Simulation summary

Crystal	Symmetry	Case	Theory	Remark	Electron band mass [mₑ]
orthorhombic CsRbSe3	Cmc2_1	-	DFT-PBE	-	0.48
monoclinic Sc4InB2N7	Cm	-	DFT-PBE	-	0.65
HfTiNi2Sn2	Pmn21	-	WC	doubtful	0.67
Ge2Sn3SiN8	Pm	-	GLLB-SC	-	0.23
monoclinic ordered AlAs0.6Sb0.4	Cm	-	DFT-PBEsol	doubtful	0.34
monoclinic ordered WS1.5Se0.5	Cm	-	DFT (LDA)	doubtful	0.50
InSe	R3m	sheet, 3 layers	PBEsol+D3	-	0.13
orthorhombic Pb3SSeTe	Imm2	-	DFT-PBE	doubtful	0.15
MoWO6	P-1	-	PBE+rVV10L+U	-	0.75
rhombohedral NaAgTiWO6	R3	-	DFT-PBE	-	1.22
monoclinic MnTaO4	C2/m	-	DFT-PBE	doubtful: the gap is so narrow that the bands may be inverted	2.36
Sb4SeTe5	P2/m	sheet, 1 layer	RPBE+D3	-	0.11
rock-salt NaF	Fm-3m	-	vdW-DF-cx	-	0.56
monoclinic In3Ga3Se4Te2	Cm	-	PBE+D3(BJ)	-	0.08
CaH2GeO4	I-42d	-	DFT-PBEsol	-	0.43
tetragonal TlIn2SbS4	I-42m	-	WC	-	0.35
GeO	-	nanosheet	DFT-r2SCAN	-	0.64
Sn6TeSSe10	-	sheet	DFT-PBEsol	doubtful	0.31
cubic La4AsN3	Pm-3m	-	DFT-r2SCAN	doubtful: the gap is so narrow that the bands may be inverted	0.12
monoclinic Cs4SnGeICl11	Cm	-	r²SCAN+D3(BJ)-ATM	-	0.56
tetragonal PbZnO2	P4mm	nanosheet, thickness of 2 layers	DFT-PBE	-	0.38
monoclinic ordered GeS0.5Se0.5	P2_1/m	-	DFT (LDA)	-	0.18
monoclinic In2Al8P5Sb2As3	Cm	-	DFT-PBEsol	-	0.34
trigonal BiTeI	P3m1	nanosheet, thickness of 2 layers	PBE+D3(BJ)	-	0.30